Computed values

Mo substituting for Ni at the Σ9 (221)[1-10] symmetric tilt grain boundary in CsCl-type NiAl, one solute atom per 0.74 nm² by RPBE (remark: not checked against measurements; the cut leaves faces that lie above the crystal's plain ones) => Rice-Wang change in work of separation per solute atom, solute at its most stable site on either fracture surface (negative if embrittling) 0.60 eV
Cl in place of Sc at the Al3Sc(111)/SiC(111) (3C polytype, Si-terminated) coincidence interface, 1.16 nm² of interface per solute atom, surface cell ratio 4:13, relative rotation 13.9°, residual SiC strain 4.1% / 4.1% by r2SCAN (remark: this method missed its lab check; an idealized interface, with no sites tried inside the SiC; the conductor would break within itself first; includes a transfer of charge that parted faces wouldn't have) => Rice-Wang change in work of separation per solute atom, solute on the SiC fracture surface (negative if embrittling) -1.53 eV, solute effect on work of separation, ΔW_sep per unit area, solute on the SiC cleavage surface -0.21 J/m^2
V-doped Σ3 (112)[1-10] symmetric tilt grain boundary of fcc Cu, A = 0.63 nm² per solute by PBEsol (remark: only its sign in r2SCAN was checked against measurements) => Rice-Wang change in work of separation per solute atom, solute at its most stable site on either fracture surface (negative if embrittling) 0.02 eV
Zr at the Σ11 (113)[1-10] symmetric tilt grain boundary in fcc Al, one solute atom per 0.93 nm² by PBEsol (remark: only its sign in r2SCAN was checked against measurements; may depend on the cell's size) => Rice-Wang change in work of separation per solute atom, solute left in its as-cleaved position (negative if embrittling) 1.28 eV
zinc at the coincidence-lattice interface between Cu(111) and the C-terminated (-1-1-1) face of cubic 3C-SiC, 0.72 nm² of interface per solute atom, surface cell ratio 13:9, relative rotation 13.9°, residual SiC strain -1.4% / -1.4% by r2SCAN (remark: this method missed its lab check; an idealized interface, with no sites tried inside the SiC) => Rice-Wang ΔW_sep per solute, solute retained on the cleaved Cu surface (< 0 embrittling) -0.17 eV, ΔW_sep (solute on the Cu fracture surface) -0.04 J/m^2
Cu(111)/double-layer graphene coincidence interface containing Ge, a single solute atom per 0.66 nm², 12:13 in-plane cell ratio, misoriented by 16.1°, graphene strained -1.5%/-1.5% by rev-vdW-DF2 (remark: the same calculation in r2SCAN missed its lab check; an idealized interface, with no sites tried inside the graphene) => segregation-induced change in the ideal work of separation per solute atom left on the graphene side (Rice-Wang, negative = embrittling) 3.89 eV
Ge at the symmetric [1-210] tilt grain boundary with (10-13) boundary plane in hcp Ru, A = 0.67 nm² per solute by RPBE (remark: only its sign in r2SCAN was checked against measurements) => Rice-Wang change in work of separation per solute atom, solute left in its as-cleaved position (negative if embrittling) -1.31 eV
magnesium at the coincidence-lattice interface between the (001) faces of Cu and TiN, 0.83 nm² of interface per solute atom, surface cell ratio 13:9, relative rotation 33.7°, residual TiN strain 1.5% / 1.5% by PBEsol (remark: the same calculation in r2SCAN missed its lab check; an idealized interface, with no sites tried inside the TiN) => Rice-Wang change in work of separation per solute atom, solute on the TiN fracture surface (negative if embrittling) 1.78 eV
Si substitution for Al at the Al-terminated θ-CuAl2(001) ∥ Ta-terminated WC-type TaN(0001) CSL interface, 1.08 nm² of interface per solute atom, surface cell ratio 3:15, relative rotation 15°, residual TaN strain 0.1% / -3.7% by PBEsol (remark: the same calculation in r2SCAN missed its lab check; an idealized interface, with no sites tried inside the TaN; may depend strongly on the coverage; the conductor would break within itself first; the fracture surfaces are metastable) => Rice-Wang change in work of separation per solute atom, solute on the TaN fracture surface (negative if embrittling) -0.30 eV
V at the Σ3 (111)[1-10] symmetric tilt grain boundary in bcc Mo, one solute atom per 0.69 nm² by r2SCAN (remark: only its sign was checked against measurements) => Rice-Wang change in work of separation per solute atom, solute at its most stable site on either fracture surface (negative if embrittling) 0.02 eV, W_sep(segregated) − W_sep(clean), solute at the lowest-energy site on either fracture surface 0.00 J/m^2
Ir at the coincidence interface of Cu(111) with bcc Ta(110), one solute atom per 0.78 nm², matched at 14:10 surface cells, rotated by 10.2°, Ta strained by 3.1% and -2.7% by PBEsol (remark: the same calculation in r2SCAN missed its lab check; an idealized interface, with no sites tried inside the Ta; the conductor would break within itself first) => Rice-Wang ΔW_sep per solute, solute retained on the cleaved Ta surface (< 0 embrittling) 0.19 eV
C (interstitial) at the commensurate heterointerface of NiAl(110) with the N-terminated (000-1) surface of wurtzite AlN, 0.93 nm² of interface per solute atom, surface cell ratio 8:11, relative rotation 12.4°, residual AlN strain 3.7% / -2.7% by RPBE (remark: the same calculation in r2SCAN missed its lab check; an idealized interface, with no sites tried inside the AlN; the conductor would break within itself first) => Rice-Wang change in work of separation per solute atom, solute on the NiAl fracture surface (negative if embrittling) -0.03 eV
interstitial F at the coincidence interface of B20 CoSi(001) with two sheets of graphene, a single solute atom per 0.77 nm², 4:15 in-plane cell ratio, misoriented by 15°, graphene strained 0.8%/-3% by rev-vdW-DF2 (remark: the same calculation in r2SCAN missed its lab check; an idealized interface, with no sites tried inside the graphene; the interface was relaxed in a higher electronic state) => Rice-Wang change in work of separation per solute atom, solute on the CoSi fracture surface (negative if embrittling) -0.88 eV
substitutional Mn at the Co site of the coincident-site heterointerface between Si-terminated CoSi2(111) and a two-layer graphene stack, a single solute atom per 1.10 nm², 3:7 in-plane cell ratio, misoriented by 10.9°, graphene strained 0.1%/0.1% by rev-vdW-DF2 (remark: the same calculation in r2SCAN missed its lab check; an idealized interface, with no sites tried inside the graphene) => Rice-Wang change in work of separation per solute atom, solute on the CoSi2 fracture surface (negative if embrittling) 0.01 eV
Pt at the Σ11 (113)[1-10] symmetric tilt grain boundary of fcc Rh, A = 0.84 nm² per solute by PBEsol (remark: only its sign in r2SCAN was checked against measurements) => Rice-Wang change in work of separation per solute atom, solute at its most stable site on either fracture surface (negative if embrittling) -0.24 eV
substitutional Cl (for Co) at the B20-CoSi/Ti (001)/(0001) coincidence interface, solute coverage 1 atom per 1.15 nm², 6:15 coincidence cell, 0° rotation, Ti strained 3.4% and -0.5% by r2SCAN (remark: this method missed its lab check; an idealized interface, with no sites tried inside the Ti; the partner has distorted; r2SCAN probably overstates its magnetism; a lower, rearranged form isn't counted; the host has moments that may be an artifact; the interface was relaxed in a higher electronic state; the conductor would break within itself first) => Rice-Wang ΔW_sep per solute, solute retained on the cleaved Ti surface (< 0 embrittling) -3.36 eV, ΔW_sep (solute on the Ti fracture surface) -0.47 J/m^2
nickel atom replacing iridium at the Σ3 [1-10](112) symmetric tilt grain boundary in IrAl of CsCl type, A = 0.88 nm² per solute by RPBE (remark: not checked against measurements) => Rice-Wang change in work of separation per solute atom, solute at its most stable site on either fracture surface (negative if embrittling) -0.21 eV
Ti on the Ni sublattice at the Σ5 (210)[001] symmetric tilt GB of NiSi2 with the fluorite structure, A = 1.30 nm² per solute by RPBE (remark: not checked against measurements; the cut leaves faces that lie above the crystal's plain ones) => Rice-Wang change in work of separation per solute atom, solute at its most stable site on either fracture surface (negative if embrittling) -0.15 eV
Al at the coincidence interface of Cu(111) with two sheets of 2H-MoS2, 1.04 nm² of interface per solute atom, surface cell ratio 19:12, relative rotation 6.6°, residual MoS2 strain -0.2% / -0.2% by rev-vdW-DF2 (remark: the same calculation in r2SCAN missed its lab check; an idealized interface, with no sites tried inside the MoS2) => Rice-Wang ΔW_sep per solute, solute retained on the cleaved Cu surface (< 0 embrittling) -0.19 eV
As_Si substitutional defect at the metastable tetragonal MoSi2(110)∥α-quartz SiO2(0001) coincidence interface with O-terminated quartz, 1.59 nm² of interface per solute atom, surface cell ratio 9:7, relative rotation 19°, residual SiO2 strain 4.4% / 4% by PBEsol (remark: the same calculation in r2SCAN missed its lab check; an idealized interface, with no sites tried inside the SiO2; the partner has distorted; the clean interface may be only metastable; the conductor would break within itself first; the fracture surfaces are metastable; the bare oxygen-rich face may have a lower form) => Rice-Wang change in work of separation per solute atom, solute on the MoSi2 fracture surface (negative if embrittling) -1.35 eV
interstitial B at the metastable form of the Σ5 (310)[001] symmetric tilt grain boundary in θ-CuAl2, A = 0.91 nm² per solute by PBEsol (remark: not checked against measurements; on the faces it's nearly two separate defects; the fracture surfaces are metastable) => Rice-Wang change in work of separation per solute atom, solute at its most stable site on either fracture surface (negative if embrittling) -0.02 eV
Co substituting for Al at the NiAl(110)/Si-terminated 3C-SiC(111) coincidence interface, 1.16 nm² of interface per solute atom, surface cell ratio 10:14, relative rotation 10.9°, residual SiC strain 1.4% / -0.6% by r2SCAN (remark: this method missed its lab check; an idealized interface, with no sites tried inside the SiC; includes a transfer of charge that parted faces wouldn't have) => Rice-Wang change in work of separation per solute atom, solute on the SiC fracture surface (negative if embrittling) 1.89 eV, solute effect on work of separation, ΔW_sep per unit area, solute on the SiC cleavage surface 0.26 J/m^2
Cu substituting for Co at the coincidence interface of Si-terminated CoSi2(111) with bcc Ta(110), solute coverage 1 atom per 1.22 nm², 5:8 coincidence cell, 24.7° rotation, Ta strained 0.5% and -1.5% by PBEsol (remark: the same calculation in r2SCAN missed its lab check; an idealized interface, with no sites tried inside the Ta; the conductor would break within itself first) => Rice-Wang change in work of separation per solute atom, solute on the CoSi2 fracture surface (negative if embrittling) -0.54 eV
Ni substitution for Si at the (113) TB of C54 TiSi2, area per solute 0.72 nm², axis convention a < b < c by RPBE (remark: not checked against measurements; the fracture surfaces are metastable; may depend strongly on the coverage) => Rice-Wang change in work of separation per solute atom, solute at its most stable site on either fracture surface (negative if embrittling) 0.46 eV
Mn substituting for Ni at the coincidence interface of NiAl(110) with bcc Ta(110), one solute atom per 0.70 nm², matched at 2:3 surface cells, rotated by 0°, Ta strained by 0.1% and 0.1% by PBEsol (remark: the same calculation in r2SCAN missed its lab check; an idealized interface, with no sites tried inside the Ta; the conductor would break within itself first) => Rice-Wang change in work of separation per solute atom, solute on the NiAl fracture surface (negative if embrittling) 0.39 eV
W substituting for Si at the coincidence interface of C54 TiSi2(001) with bcc Ta(110), one solute atom per 1.18 nm², matched at 6:15 surface cells, rotated by 10.7°, Ta strained by 1.6% and 0.2%, with a the shortest axis and c the longest by RPBE (remark: the same calculation in r2SCAN missed its lab check; an idealized interface, with no sites tried inside the Ta; the conductor would break within itself first) => Rice-Wang change in work of separation per solute atom, solute on the TiSi2 fracture surface (negative if embrittling) 0.28 eV
Si-segregated Cu(111)/wz-AlN(0001) coincidence interface, Al-terminated, 0.72 nm² of interface per solute atom, surface cell ratio 13:9, relative rotation 13.9°, residual AlN strain -2.2% / -2.2% by PBEsol (remark: the same calculation in r2SCAN missed its lab check; an idealized interface, with no sites tried inside the AlN; the conductor would break within itself first; includes a transfer of charge that parted faces wouldn't have) => Rice-Wang change in work of separation per solute atom, solute on the AlN fracture surface (negative if embrittling) 0.23 eV
Ta_Co at the Si-terminated CoSi2(111)/N-terminated WC-type TaN(0001) coincidence interface, 0.86 nm² of interface per solute atom, surface cell ratio 7:12, relative rotation 10.9°, residual TaN strain -2.2% / -2.2% by PBEsol (remark: the same calculation in r2SCAN missed its lab check; an idealized interface, with no sites tried inside the TaN; may depend strongly on the coverage; a lower structure may exist; the clean interface may be only metastable; the conductor would break within itself first; the fracture surfaces are metastable) => Rice-Wang change in work of separation per solute atom, solute on the CoSi2 fracture surface (negative if embrittling) 2.46 eV
Mo at the Σ9 (114)[1-10] symmetric tilt grain boundary in fcc Ir, one solute atom per 1.25 nm² by r2SCAN (remark: only its sign was checked against measurements; the parted cell's thin grains changed as it relaxed) => Rice-Wang change in work of separation per solute atom, solute left in its as-cleaved position (negative if embrittling) 0.70 eV, change in work of separation per unit area (solute left in its as-cleaved position) 0.09 J/m^2
Co substituting for Al at the coincidence interface of Al-terminated θ-CuAl2(001) with O-terminated α-quartz SiO2(0001), one solute atom per 1.08 nm², matched at 3:5 surface cells, rotated by 15°, SiO2 strained by 3.5% and -0.4% by RPBE (remark: the same calculation in r2SCAN missed its lab check; an idealized interface, with no sites tried inside the SiO2; the partner has distorted; the fracture surfaces are metastable; may depend strongly on the coverage; the conductor would break within itself first; the bare oxygen-rich face may have a lower form) => Rice-Wang change in work of separation per solute atom, solute on the CuAl2 fracture surface (negative if embrittling) 0.81 eV
Zn at the Ir(111)/TiN(111) coincidence interface with N-terminated TiN, 1.02 nm² of interface per solute atom, surface cell ratio 16:13, relative rotation 13.9°, residual TiN strain 0.8% / 0.8% by RPBE (remark: the same calculation in r2SCAN missed its lab check; an idealized interface, with no sites tried inside the TiN) => Rice-Wang change in work of separation per solute atom, solute on the TiN fracture surface (negative if embrittling) 0.56 eV
Sn at the Rh(111)/TiN(111) coincidence interface with Ti-terminated TiN, 1.00 nm² of interface per solute atom, surface cell ratio 16:13, relative rotation 13.9°, residual TiN strain -0.4% / -0.4% by r2SCAN (remark: this method missed its lab check; an idealized interface, with no sites tried inside the TiN; the conductor would break within itself first) => Rice-Wang change in work of separation per solute atom, solute on the TiN fracture surface (negative if embrittling) -0.02 eV, solute effect on work of separation, ΔW_sep per unit area, solute on the TiN cleavage surface 0.00 J/m^2